DFT results

Calculations on a sheet of SnGePCl (+2.25% biaxial strain in its plane) with LAK yield an energy difference ΔE with respect to the unstrained lattice of 4.268 meV per atom and a mean normal membrane stress (tension positive) of 1.174 N/m.
Calculations on W3GeSi5 (Cm) (+1.5% shear strain between [001] and [010]) with PET-MAD-S 1.6 (machine-learned potential) yield an energy difference ΔE with respect to the unstrained lattice of 1.876 meV per atom and a shear stress σ_s of 3.024 GPa.
Calculations on Ge2Sb2Te5 (Cm, No. 8) (uniaxially strained by +2.4% along [010], zero transverse strain) with DFT-PBEsol yield an energy difference ΔE with respect to the unstrained lattice of 6.632 meV per atom and a σ (uniaxial, tension positive) of 2.832 GPa.
Calculations on VTa2C3 (Immm, No. 71) (under biaxial strain of +1.5% in the (100) plane) with PET-OMat-S (machine-learned potential) yield an energy difference ΔE with respect to the unstrained lattice of 8.607 meV per atom and a mean in-plane normal stress in the tension-positive convention of 8.430 GPa.
Calculations on an atomically thin sheet of GeSb2Te4 (-1% in-plane biaxial strain) with DFT-PBE yield an energy difference ΔE with respect to the unstrained lattice of 1.847 meV per atom and a mean normal membrane stress (tension positive) of -1.158 N/m.
With GFN1-xTB (tight binding), we obtain for ordered AlP0.5As0.5 (R3m, No. 160) (+0.75% uniaxial deformation along [11-20]) an energy difference ΔE with respect to the unstrained lattice of 0.334 meV per atom and a σ (uniaxial, tension positive) of 0.658 GPa.
With PET-OMat-S (machine-learned potential), we obtain for NbV2RuO8 (Cm, No. 8) (+1.5% uniaxial deformation along [001]) an energy difference ΔE with respect to the unstrained lattice of 1.635 meV per atom and a σ (uniaxial, tension positive) of 2.621 GPa.
With DFT-PBEsol, we obtain for Al2YLaO6 (I-42m, No. 121) (under biaxial strain of +2.4% in the (001) plane) an energy difference ΔE with respect to the unstrained lattice of 11.78 meV per atom and a mean in-plane normal stress in the tension-positive convention of 7.484 GPa.
With SevenNet-l3i5 (machine-learned potential), we obtain for an atomically thin sheet of FeS (uniaxially strained in-plane by +1.5%, normal to a shortest lattice vector) an energy difference ΔE with respect to the unstrained lattice of 1.594 meV per atom and a uniaxial stress (tension positive) of 1.086 N/m.
Calculations on ZrTaNbVC4 (R3m) (+2% biaxial strain in the (0001) plane) with PET-OMat-S (machine-learned potential) yield an energy difference ΔE with respect to the unstrained lattice of 13.57 meV per atom and a mean in-plane normal stress in the tension-positive convention of 9.515 GPa.
With SevenNet-l3i5 (machine-learned potential), we obtain for ordered Hf0.5Ti0.5WO4 (Cmmm, No. 65) (+0.5% uniaxial deformation along [001]) (remark: doubtful: it relaxed to a cell whose proportions differ from the given one's by over 8%) an energy difference ΔE with respect to the unstrained lattice of 0.215 meV per atom and a σ (uniaxial, tension positive) of 1.147 GPa.
Calculations on antifluorite PbMg2 (under biaxial strain of +1.5% in the (001) plane) with DFT-r2SCAN yield an energy difference ΔE with respect to the unstrained lattice of 3.187 meV per atom and a mean in-plane normal stress in the tension-positive convention of 1.231 GPa.
Calculations on LuScO3 (R3m) (-1.5% uniaxial strain along [0001]) with PET-OMat-S (machine-learned potential) yield an energy difference ΔE with respect to the unstrained lattice of 1.457 meV per atom and a σ (uniaxial, tension positive) of -2.336 GPa.
Calculations on CuLaS2 (P2_1/c, No. 14) (-1% uniaxial deformation along [010]) with SevenNet-0 (machine-learned potential) yield an energy difference ΔE with respect to the unstrained lattice of 0.513 meV per atom and a σ (uniaxial, tension positive) of -0.793 GPa.
Calculations on Ga2AlAs3 (P3m1) (-0.75% biaxial strain in the (0001) plane) with GFN1-xTB (tight binding) yield an energy difference ΔE with respect to the unstrained lattice of 0.954 meV per atom and a mean in-plane normal stress in the tension-positive convention of -0.913 GPa.
Calculations on ordered Si0.5Ge0.5 (P3m1, No. 156) (biaxially strained by +3% in the (0001) plane, cell otherwise fixed) with Tersoff (force field) yield an energy difference ΔE with respect to the unstrained lattice of 24.42 meV per atom and a mean in-plane normal stress in the tension-positive convention of 5.741 GPa.